{"formula": "adsorbate-free ZrN(100)", "case": "ordered monolayer of the phosphonic acid C18H39O3P (R-PO(OH)2 → RPO3H* + ½ H2, R = octadecyl), molecules packed at 4.77 per nm², 1 to a cell", "xc": "optB88-vdW on rev-vdW-DF2 geometries", "remark": "not checked against measurements; noisy by about 0.05 eV", "work function of the uncoated surface [eV]": 2.71}
{"formula": "clean molybdenum (110) surface", "case": "ordered monolayer of the alcohol C10H5F17O (R-OH → RO* + ½ H2, R = 1H,1H,2H,2H-perfluorodecyl), molecules packed at 3.58 per nm², 1 to a cell", "xc": "optB88-vdW on rev-vdW-DF2 geometries", "remark": "not checked against measurements; noisy by about 0.05 eV", "work function of the uncoated surface [eV]": 4.85}
{"formula": "bare NiAl(110)", "case": "ordered monolayer of the carboxylic acid C12H22O2 (R-COOH → RCOO* + ½ H2, R = undec-10-enyl), 4.33 molecules per nm², 1 per cell", "xc": "optB88-vdW on rev-vdW-DF2 geometries", "remark": "not checked against measurements; noisy by about 0.05 eV", "work function of the uncoated surface [eV]": 4.92}
{"formula": "adsorbate-free TiN(100)", "case": "ordered monolayer of the carboxylic acid C13H23F3O2 (R-COOH → RCOO* + ½ H2, R = 12,12,12-trifluorododecyl), molecules packed at 4.48 per nm², 2 to a cell", "xc": "optB88-vdW on rev-vdW-DF2 geometries", "remark": "not checked against measurements; noisy by about 0.05 eV", "work function of the uncoated surface [eV]": 3.18}
{"formula": "clean aluminum (111) surface", "case": "ordered monolayer of the phosphonic acid C10H6F17O3P (R-PO(OH)2 → RPO3* + H2, R = 1H,1H,2H,2H-perfluorodecyl), molecules packed at 2.9 per nm², 1 to a cell", "xc": "optB88-vdW on rev-vdW-DF2 geometries", "remark": "not checked against measurements; noisy by about 0.05 eV", "work function of the uncoated surface [eV]": 4.20}
{"formula": "clean nickel (111) surface", "case": "ordered monolayer of the alcohol C4H10O (R-OH → RO* + ½ H2, R = butyl), molecules packed at 3.85 per nm², 1 to a cell", "xc": "optB88-vdW on rev-vdW-DF2 geometries", "remark": "not checked against measurements; noisy by about 0.05 eV", "work function of the uncoated surface [eV]": 5.39}
{"formula": "clean copper (110) surface", "case": "ordered monolayer of the thiol C4H10S (R-SH → RS* + ½ H2, R = butyl), molecules packed at 5.58 per nm², 1 to a cell", "xc": "optB88-vdW on rev-vdW-DF2 geometries", "remark": "not checked against measurements; noisy by about 0.05 eV", "work function of the uncoated surface [eV]": 4.74}
{"formula": "bare (0001) surface of θ-TaN ending in an Ta layer", "case": "ordered monolayer of the amine C4H11N (R-NH2 → RNH2*, R = butyl), molecules packed at 5.38 per nm², 2 to a cell", "xc": "rev-vdW-DF2", "remark": "not checked against measurements", "work function of the uncoated surface [eV]": 5.28}
{"formula": "clean tantalum (110) surface", "case": "ordered monolayer of the phosphonic acid C6H6F9O3P (R-PO(OH)2 → RPO3H* + ½ H2, R = 1H,1H,2H,2H-perfluorohexyl), molecules packed at 3.72 per nm², 2 to a cell", "xc": "optB88-vdW on rev-vdW-DF2 geometries", "remark": "not checked against measurements; noisy by about 0.05 eV", "work function of the uncoated surface [eV]": 4.99}
{"formula": "clean silver (111) surface", "case": "ordered monolayer of the thiol C11H22S (R-SH → RS* + ½ H2, R = undec-10-enyl), molecules packed at 5.56 per nm², 2 to a cell", "xc": "optB88-vdW on rev-vdW-DF2 geometries", "remark": "not checked against measurements; noisy by about 0.05 eV", "work function of the uncoated surface [eV]": 4.79}
{"formula": "clean β-Mo2N-structure W2N(001), tetragonal phase", "case": "ordered monolayer of the thiol C12H26S (R-SH → RS* + ½ H2, R = dodecyl), molecules packed at 5.46 per nm², 1 to a cell", "xc": "optB88-vdW on rev-vdW-DF2 geometries", "remark": "not checked against measurements; noisy by about 0.05 eV", "work function of the uncoated surface [eV]": 4.24}
{"formula": "adsorbate-free RuO2(110)", "case": "ordered monolayer of the alcohol C8H18O (R-OH → RO* + H*, R = octyl, H* on a surface anion), molecules packed at 5.1 per nm², 2 to a cell", "xc": "BEEF-vdW on rev-vdW-DF2 geometries", "remark": "not checked against measurements; r2SCAN+rVV10's magnetism here may be an artefact", "work function of the uncoated surface [eV]": 5.78}
{"formula": "clean iridium (111) surface", "case": "ordered monolayer of the carboxylic acid C12H22O2 (R-COOH → RCOO* + ½ H2, R = undec-10-enyl), molecules packed at 3.93 per nm², 1 to a cell", "xc": "rev-vdW-DF2", "remark": "not checked against measurements", "work function of the uncoated surface [eV]": 5.78}
{"formula": "clean gold (111) surface", "case": "ordered monolayer of the amine C8H19N (R-NH2 → RNH2*, R = octyl), molecules packed at 5.49 per nm², 2 to a cell", "xc": "r2SCAN+rVV10 on rev-vdW-DF2 geometries", "remark": "not checked against measurements; without the herringbone reconstruction", "work function of the uncoated surface [eV]": 5.28}
{"formula": "clean platinum (111) surface", "case": "ordered monolayer of the phosphonic acid C11H23O3P (R-PO(OH)2 → RPO3H* + ½ H2, R = undec-10-enyl), molecules packed at 5 per nm², 1 to a cell", "xc": "optB88-vdW on rev-vdW-DF2 geometries", "remark": "not checked against measurements; noisy by about 0.05 eV", "work function of the uncoated surface [eV]": 5.99}
{"formula": "clean niobium (110) surface", "case": "ordered monolayer of the carboxylic acid C13H26O2 (R-COOH → RCOO* + ½ H2, R = dodecyl), molecules packed at 3.72 per nm², 2 to a cell", "xc": "rev-vdW-DF2", "remark": "not checked against measurements", "work function of the uncoated surface [eV]": 4.68}
{"formula": "clean titanium (0001) surface", "case": "ordered monolayer of the phosphonic acid C12H27O3P (R-PO(OH)2 → RPO3H* + ½ H2, R = dodecyl), molecules packed at 3.37 per nm², 1 to a cell", "xc": "BEEF-vdW on rev-vdW-DF2 geometries", "remark": "not checked against measurements; r2SCAN+rVV10's magnetism here may be an artefact", "work function of the uncoated surface [eV]": 4.53}
{"formula": "clean rhodium (111) surface", "case": "ordered monolayer of the alcohol C12H26O (R-OH → RO* + ½ H2, R = dodecyl), molecules packed at 4.6 per nm², 2 to a cell", "xc": "optB88-vdW on rev-vdW-DF2 geometries", "remark": "not checked against measurements; noisy by about 0.05 eV", "work function of the uncoated surface [eV]": 5.47}
{"formula": "bare β-Mo2N(001)", "case": "ordered monolayer of the thiol C8H18S (R-SH → RS* + ½ H2, R = octyl), 5.54 molecules per nm², 1 per cell", "xc": "BEEF-vdW on rev-vdW-DF2 geometries", "remark": "not checked against measurements; r2SCAN+rVV10's magnetism here may be an artefact", "work function of the uncoated surface [eV]": 4.06}